First-principles data

At the PBEsol level, YRh2Sn (I4/mmm) shows a lowest optical phonon at the zone centre (negative if imaginary) of 125.1 cm⁻¹.
According to SevenNet-l3i5 (machine-learned potential), Ga7P2As2Sb3 (R3m) has a lowest optical phonon at the zone centre (negative if imaginary) of 27.95 cm⁻¹.
According to PET-OMat-S (machine-learned potential), Ca2Os2Ge2C (C2/m) has a lowest optical phonon at the zone centre (negative if imaginary) of 99.13 cm⁻¹.
At the CHGNet 0.3.0 (machine-learned potential) level, BeZn2S3 (P3m1) (under 1 GPa pressure) shows a lowest optical phonon at the zone centre (negative if imaginary) of 63.63 cm⁻¹.
According to PET-MAD-S 1.6+D3(BJ) (machine-learned potential), Be2Br3I (Cm) (at the lattice parameters of Be2Cl3I) has a lowest optical phonon at the zone centre (negative if imaginary) of 59.31 cm⁻¹.
According to LDA, 1T-platinum diselenide (P-3m1) (under uniaxial strain of +1.5% in the [11-20] direction) (remark: doubtful: it relaxed to a cell whose proportions differ from the given one's by over 8%) has a lowest optical phonon at the zone centre (negative if imaginary) of 158.8 cm⁻¹.
According to HSE06, TiZrW2Si2 (I4mm) has a lowest optical phonon at the zone centre (negative if imaginary) of 139.8 cm⁻¹.
According to r²SCAN, B8 aluminum phosphide has a lowest optical phonon at the zone centre (negative if imaginary) of 180.4 cm⁻¹.
According to HSE06, MgYZn4 (P6/mmm) has a lowest optical phonon at the zone centre (negative if imaginary) of 84.84 cm⁻¹.
At the SevenNet-l3i5 (machine-learned potential) level, Ba2TiS2Te2 (I4/mmm) shows a lowest optical phonon at the zone centre (negative if imaginary) of 17.19 cm⁻¹.
According to r²SCAN, Rb4Na2AsP (P-6m2) (at the lattice parameters of K4Na2AsP) has a lowest optical phonon at the zone centre (negative if imaginary) of 52.10 cm⁻¹.
At the r²SCAN level, Mg2HgZn2Se5 (I-4m2) (at 2 GPa) shows a lowest optical phonon at the zone centre (negative if imaginary) of 22.63 cm⁻¹, a mean electronic relative permittivity of 6.019 and a long-wavelength refractive index (mean over directions) of 2.453.
According to MACE-MPA-0+D3(BJ) (machine-learned potential), C6N6O3 (P6_3/m) (under 1 GPa pressure) (remark: doubtful: it relaxed to a cell whose proportions differ from the given one's by over 8%) has a lowest optical phonon at the zone centre (negative if imaginary) of 52.93 cm⁻¹.
At the PBEsol level, Y6Co4NiPd (I4/mmm) (-1.2% uniaxial strain along [100]) shows a lowest optical phonon at the zone centre (negative if imaginary) of 64.53 cm⁻¹.
According to HSE06, MnGa (Cmcm) has a lowest optical phonon at the zone centre (negative if imaginary) of 72.84 cm⁻¹.
At the PBEsol level, LaPtAsO6 (P312) (on the lattice of LaPtSbO6) shows a lowest optical phonon at the zone centre (negative if imaginary) of 100.2 cm⁻¹, a mean electronic relative permittivity of 5.332, a long-wavelength refractive index (mean over directions) of 2.309 and a birefringence (extraordinary less ordinary index) of -0.341.
According to HSE06, HfRu2Cd (P4/mmm) has a lowest optical phonon at the zone centre (negative if imaginary) of 90.43 cm⁻¹.
According to PET-OMat-S (machine-learned potential), Zn5S3Te2 (C2) (under uniaxial strain of -3% in the [010] direction) has a lowest optical phonon at the zone centre (negative if imaginary) of 69.43 cm⁻¹.
At the r²SCAN level, Li2GaAlSe2S2 (C2) (at the lattice parameters of Li2InAlSe2S2) shows a lowest optical phonon at the zone centre (negative if imaginary) of 102.0 cm⁻¹.
At the PBEsol level, MgPbAsP (I2_12_12_1) shows a lowest optical phonon at the zone centre (negative if imaginary) of 48.96 cm⁻¹.
According to PBEsol, TlCu2InCl6 (R-3) (under 1 GPa pressure) has a lowest optical phonon at the zone centre (negative if imaginary) of 32.79 cm⁻¹.
According to PET-OMat-S (machine-learned potential), Heusler Co2MnGa (Fm-3m) (+3% uniaxial strain along [111]) has a lowest optical phonon at the zone centre (negative if imaginary) of 203.0 cm⁻¹.
According to r²SCAN, Sr2ScSbO6 (I4/m) (+0.8% (110) biaxial strain) has a lowest optical phonon at the zone centre (negative if imaginary) of -44.61 cm⁻¹, a mean electronic relative permittivity of 3.902 and a long-wavelength refractive index (mean over directions) of 1.975.
According to r²SCAN, BaSrNi4 (Immm) has a lowest optical phonon at the zone centre (negative if imaginary) of 75.45 cm⁻¹.